Calculated properties

WC gives monoclinic CsRbLi3Br5 (space group Cm, no. 8) an electron effective mass of 0.35 electron masses.
PBEsol+SOC gives Ba2LaRuO6 (space group P-1) (+1% biaxial strain in the (100) plane) (remark: not the ground state) a magnetic moment of 0.30 μB per atom.
HSE06 gives orthorhombic SbNbO4 (space group Cmc2_1, no. 36) (-1.6% (001) biaxial strain) a lowest optical phonon at the zone centre (negative if imaginary) of 67.96 cm⁻¹.
r2SCAN gives rhombohedral Ba2CoGa (space group R3m, no. 160) (under uniaxial strain of +1% in the [11-20] direction, other dimensions fixed) a lowest optical phonon at the zone centre (negative if imaginary) of 30.64 cm⁻¹.
MACE-MPA-0 (machine-learned potential) predicts that monoclinic Ca2LaBiO6 (space group C2/m, no. 12) (remark: without LO-TO splitting) has a highest zone-center phonon of 618 cm⁻¹.
HSE06 predicts that Ta3NbMo2 (space group P4/mmm) has a bulk modulus of 222 GPa.
PBEsol gives hexagonal TaZrCGe (space group P-6m2, no. 187) an elastic constant C33 of 273.7 GPa, an elastic constant C44 of 147.2 GPa, a Poisson's ratio (Hill average) of 0.351, a longitudinal speed of sound in a polycrystal of 5.245 km/s, a transverse speed of sound in a polycrystal of 2.513 km/s and an elastic Debye temperature of 341.8 K.
PBEsol gives rhombohedral RbLaIn2Cl6 (space group R3, no. 146) an elastic constant C33 of 10.83 GPa, an elastic constant C44 of 4.43 GPa, a Poisson's ratio (Hill average) of 0.397, a longitudinal speed of sound in a polycrystal of 2.297 km/s, a transverse speed of sound in a polycrystal of 0.950 km/s and an elastic Debye temperature of 97.77 K.
PBEsol+SOC gives orthorhombic Ca2Co2AgAuGe4 (space group C222, no. 21) (remark: not the ground state) a density of states within about 0.4 eV of the Fermi level of 0.637 states/eV per atom, a largest spin moment on one atom of 1.049 μB and a largest orbital moment on one atom, in size of 0.100 μB.
rSCAN predicts that ZrNb3C4 (space group Pm-3m) has a volume of 11.7 Å³ per atom.
HSE06 predicts that rhombohedral Au3B2 (space group R-3c, no. 167) (fixed Pt3B2 cell) has a density of states within about 0.2 eV of the Fermi level of 0.268 states/eV per atom.
PBEsol gives Ge5SSe3Te (space group R3m) (remark: doubtful: it relaxed to a cell whose proportions differ from the given one's by over 8%) a formation energy of -0.21 eV per atom.
rSCAN predicts that trigonal TiGe3C4 (space group P3m1, no. 156) has an electron effective mass of 0.63 electron masses.
HSE06 gives MgHg3RhNi (space group C2/m) (at 12 GPa) a volume of 18.1 Å³ per atom.
rigid-ion Morse (force field) gives K2NiF4-type Ca2SiO4 (sheared by +4.5% between the [001] and [100] axes) an energy relative to the unstrained cell of 5.605 meV/atom and a shear stress of 3.624 GPa.
r2SCAN gives Al4PNSb2 (space group P-4m2) a formation energy of -0.31 eV per atom.
optB88-vdW gives monoclinic Ca2AlF8 (space group C2/m, no. 12) (sheared by +4.5% between the [100] and [010] axes) a calculated band gap of 0.00 eV.
PBEsol predicts that tetragonal Ag2LaInSi (space group I4mm, no. 107) has a bulk modulus of 88 GPa.
LAK predicts that hexagonal Rb2AgAuTe2 (space group P-6m2, no. 187) (fixed K2AgAuTe2 cell) has a calculated band gap of 0.00 eV.
PBEsol predicts that monoclinic Ag2GaBTe2Se2 (space group C2, no. 5) has a density of 6.155 g/cm³, a mean distance to the nearest neighbour of 2.316 Å, a lattice constant a of 8.442 Å, a lattice constant b of 10.73 Å, a lattice constant c of 5.830 Å and a β of the conventional cell of 133.5 °.
evGW0@r2SCAN predicts that tetragonal ordered AuBr0.5I0.5 (space group P-42_1m, no. 113) (under uniaxial strain of +1% in the [110] direction, other dimensions fixed) has a calculated band gap of 2.65 eV.
r2SCAN+rVV10 gives rhombohedral HfTeH2 (space group R-3m, no. 166) a volume of 14.6 Å³ per atom.
Experimentally, unstrained InGaZnO4 (R-3m) has a band gap of 3.5 eV (single crystal). HSE06 gives rhombohedral InGaZnO4 (space group R3m, no. 160) (under uniaxial strain of +1.5% in the [1-100] direction) a calculated band gap of 2.96 eV.
PBEsol predicts that ScO2 (space group C2/m) (-1.5% uniaxial strain along [100]) (remark: without LO-TO splitting) has a highest zone-center phonon of 948 cm⁻¹.
r2SCAN gives trigonal HgPbS (space group P3m1, no. 156) an electron effective mass of 0.23 electron masses.
PBEsol gives trigonal CdHgZn4S6 (space group P3m1, no. 156) a volume of 21.0 Å³ per atom.
optB88-vdW predicts that hexagonal W2GeC (space group P6_3/mmc, no. 194) has a formation energy of 0.15 eV per atom.
PBEsol gives trigonal Mo2ZrCN2 (space group P3m1, no. 156) a volume of 10.6 Å³ per atom.
Experimentally, unstrained Zn2TiO4 (cubic inverse spinel, Fd-3m) has an optical gap of 3.44 eV (direct Tauc plot, phase assigned within multiphase powder, diffuse reflectance Tauc plot). AM05 gives monoclinic Zn2TiO4 (space group C2/m, no. 12) (fixed Zn2HfO4 cell) a calculated smallest direct gap of 2.137 eV.
PBEsol gives orthorhombic Cs2Fe4Se3S (space group Amm2, no. 38) an elastic Debye temperature of 317.9 K.
r2SCAN predicts that HgZnSTe (space group I212121) (+1.5% uniaxial strain along [001]) has a calculated smallest direct gap of 0.644 eV.
DD-PBE0 gives monoclinic Ba2ZnO2I2 (space group C2/m, no. 12) a calculated smallest direct gap of 5.310 eV.